Calculated properties

Crystal & Case & Method & Remark & Change in E$_{ads}$ with respect to the pristine surface (positive = less strongly bound) [eV] \\
\hline
CH$_3$CH(CH$_3$)OH on Ir(111) precovered with C5HF6O2 (hfac) at 1.9 per nm² & 1.61 nm² cell, hfac: hexafluoroacetylacetonate & r2SCAN+rVV10//rev-vdW-DF2 & the same calculation in rev-vdW-DF2 missed its lab check on clean surfaces; the clean surface's cell may differ in width & -0.29 \\
SiH3SiH2SiH2 adsorbed on Si-terminated NbSi2(10-12) precovered with 7.8 CH3O per nm² & 1.53 nm² cell & r2SCAN+rVV10//rev-vdW-DF2 & the same calculation in rev-vdW-DF2 missed its lab check on clean surfaces; the surface itself rearranges; the layer rearranges into a higher form than its reference, and a lower one may exist; an adsorbed state may be short-lived & 1.88 \\
CHOH on acac-precovered Rh(111) (1.3 acac/nm²) & 1.57 nm² cell, acac: acetylacetonate & optB88-vdW//rev-vdW-DF2 & the same calculation in rev-vdW-DF2 missed its lab check on clean surfaces; the clean surface's cell may differ in width & -0.25 \\
CH3O adsorbed on Ru(10-15) precovered with 0.6 cymene per nm² & 1.69 nm² cell, cymene: p-cymene & optB88-vdW//rev-vdW-DF2 & the same calculation in rev-vdW-DF2 missed its lab check on clean surfaces; the search may have missed a lower arrangement of the layer; the clean surface's cell may differ in width & -0.04 \\
Si$_3$H$_8$ adsorbed on Si-terminated CoSi$_2$(111) precovered with 3.4 acac per nm² & 1.49 nm² cell, acac: acetylacetonate & r2SCAN+rVV10//rev-vdW-DF2 & the same calculation in rev-vdW-DF2 missed its lab check on clean surfaces; the layer has a lower arrangement that the search missed; the clean surface's cell may differ in width & 0.16 \\
H$_2$ adsorbate on the Al$_3$Sc(111) slab with mixed Al–Sc termination and a pre-existing adlayer of 4.3 N(CH$_3$)$_2$ units per nm² & 1.16 nm² cell & optB88-vdW//rev-vdW-DF2 & the same calculation in rev-vdW-DF2 missed its lab check on clean surfaces; it binds differently on the clean surface & -0.06 \\
MoOF$_4$(ads) on F-precovered Mo(110) with an F areal density of 10.7 × 10^14 cm⁻² & 1.12 nm² cell & rev-vdW-DF2 & this method missed its lab check on clean surfaces; the layer rearranges into a higher form than its reference, and a lower one may exist; an adsorbed state may be short-lived; it may split as it lands; the layer has a lower arrangement that the search missed & 1.23 \\
SiH3SiHSiH3 adsorbed on Si-terminated C54-TiSi2(111) precovered with 3.9 (Cp) per nm² & 1.82 nm² cell & r2SCAN+rVV10//rev-vdW-DF2 & the same calculation in rev-vdW-DF2 missed its lab check on clean surfaces; the layer rearranges into a higher form than its reference, and a lower one may exist; the layer has a lower arrangement that the search missed; the clean surface's cell may differ in width & 1.51 \\